MgNi₂O₄ (I4₁/amd, no. 141), start: HSE06 | DFT (HSE06) | HSE06 generalized Kohn–Sham gap underlying the G₀W₀ calculation 1.80 eV